We ran PBEsol ΔSCF on r2SCAN+rVV10 geometries on an O atom (in C5H8InO3; bonded to C and In; one of 2 alike) of the adsorbed product of the step O-In(acac)2* + H2O → O-In(OH)(acac)* + Hacac (earlier: In(acac)3 binds at O-H and loses acac as Hacac) on am-InGaZnO$_4$ with a surface OH concentration of 6.9 per nm² (surface coverage 0.86 nm⁻²) (remark: not checked against measurements; one small patch, and a learned potential made the glass; the surface is metastable, as it has a lower form; the product may have lower forms) and found that its core-level O 1s binding-energy shift (relative to O bonded to C and In in gaseous In(acac)3) is -0.21 eV.